Simulation summary

r2SCAN predicts that monoclinic Ti5ZrC6 in C2/m has a net magnetic moment μ of 0.00 μB per atom.

r2SCAN gives monoclinic W2N3 in Cm a net magnetic moment μ of 0.00 μB per atom.

r2SCAN gives K2(NO2)(NO3) in P1 a net magnetic moment μ of 0.00 μB per atom.

r2SCAN predicts that hexagonal AgLuGe in P-62m has a net magnetic moment μ of 0.00 μB per atom.

r2SCAN gives rhombohedral Sn5Te6 in R-3m a net magnetic moment μ of 0.00 μB per atom.

r2SCAN+U gives VCrO4-III a net magnetic moment μ of 0.00 μB per atom.

r2SCAN gives trigonal Zr3C2 in P-3m1 a net magnetic moment μ of 0.00 μB per atom.

r2SCAN+rVV10 predicts that La3Pd4Zn4 in Immm has a net magnetic moment μ of 0.00 μB per atom.

r2SCAN+rVV10 predicts that rhombohedral K2MgC2O6 in R-3m has a net magnetic moment μ of 0.00 μB per atom.

r2SCAN predicts that tetragonal SnAg2CaSe4 in I-4 has a net magnetic moment μ of 0.00 μB per atom.

r2SCAN predicts that Pr3Re2O9 in P-1 (remark: 4f moments left out) has a net magnetic moment μ of 0.00 μB per atom.

r2SCAN predicts that tetragonal V3Si in P42/n has a net magnetic moment μ of 0.00 μB per atom.

PBEsol gives hexagonal NiHf5Sb3 in P63/mcm a net magnetic moment μ of 0.00 μB per atom.

r2SCAN predicts that hexagonal Pt2Si2Sb in P63/mmc has a net magnetic moment μ of 0.00 μB per atom.

r2SCAN gives orthorhombic GaPtO4 in Cmmm (remark: the magnetic order is undecided) a net magnetic moment μ of 0.00 μB per atom.

HSEsol predicts that HfV2O6 in Pbcn (remark: the magnetic order is undecided) has a net magnetic moment μ of 0.22 μB per atom.